Compound	Theory	Energy relative to the initial configuration [eV]
Si: silicon with 1 C, 2 O and 1 H added, and 1 Si removed, structure db766e	PBEsol	0.83
HfO2: the (−111) surface of monoclinic HfO2 with 1 Cl, 1 O and 3 H added, structure e997e5	r2SCAN	-0.07
TiN: the TiN(001) surface with 2 Cl and 1 H added, and 1 Ti removed, structure f497a5	PBEsol	-0.53
SiC: 4H-SiC with 3 O added, structure 51ecd9	PBEsol	-0.08
GaN: GaN with 1 C and 3 F added, in charge state −1, structure d5d169	r2SCAN	-2.04
MoSe2: monolayer MoSe2 with 1 Mo, 1 Ti and 1 H added, structure 31527f	PBEsol	-1.63
Al2O3: α-Al2O3 with 1 Hf added, and 1 Al and 2 O removed, in charge state +1, structure 4fbc76	PBEsol	0.00
InSe: monolayer InSe with 2 O added and 1 Se removed, structure 8017f7	PBEsol	-1.20
GaAs: GaAs with 2 N and 1 H added, and 2 As and 1 Ga removed, in charge state −2, structure 252f67	PBEsol	0.48
SiO2: α-quartz with 1 N added and 2 O removed, in charge state +1, structure a248b9	PBEsol	0.68
In2O3: In2O3 with 1 N and 2 Sn added, and 2 In removed, in charge state +1, structure 96e67a	r2SCAN	-0.37
CdTe: CdTe with 1 As and 3 Se added, and 3 Te removed, in charge state +1, structure 92e316	r2SCAN	-0.09
AlN: AlN with 5 N added, in charge state +2, structure 29309c	PBEsol	5.65
Ru: the Ru(0001) surface with 1 O and 2 H added, structure 8c3b46	PBEsol	-1.31
Ge: germanium with 2 N and 1 Si added, in charge state +2, structure f9b26f	PBEsol	-0.98